Simulation summary

r2SCAN run on TaIrBe (P-62m) finished: formation energy = -0.7 eV atom⁻¹